Simulation summary

1. germanium on the silicon site near the SiO2/Si3N4 interface, site with 1 N and 3 O neighbors in amorphous SiO2, 0.9 Å away from interface 2: DFT-HSE06 (remark: one site in one model; a metastable level; this method missed its lab check) transition level above valence band of amorphous Si3N4 (0/-1) 3.34 eV, transition level below conduction band of amorphous Si3N4 (0/-1) 1.11 eV, transition level above valence band of amorphous SiO2 (0/-1) 5.67 eV, transition level below conduction band of amorphous SiO2 (0/-1) 1.80 eV, transition level above valence band of amorphous Si3N4 (-1/-2) 3.09 eV, transition level below conduction band of amorphous Si3N4 (-1/-2) 1.36 eV